DFT results

Calculations on Ti<sub>4</sub>CoNi<sub>3</sub> (space group Cm) (Cm ordering, 50% unlike pairs) with PBEsol yield a DOS within ~0.4 eV of E<sub>F</sub> of 0.846 states/eV per atom. Calculations on ordered Hf<sub>0.5</sub>Zr<sub>0.5</sub>Se<sub>1.75</sub>Te<sub>0.25</sub> (space group Cm) (under 3 GPa pressure) with r2SCAN yield a DOS within ~0.4 eV of E<sub>F</sub> of 0.134 states/eV per atom. Calculations on GaTeS (space group P21/c) with PBEsol+D3(BJ) (remark: doubtful) yield a DOS within ~0.4 eV of E<sub>F</sub> of 0.187 states/eV per atom. Calculations on α-Ti<sub>3</sub>C<sub>2</sub>Si (under 3 GPa pressure) with mTASK yield a DOS within ~0.4 eV of E<sub>F</sub> of 0.274 states/eV per atom.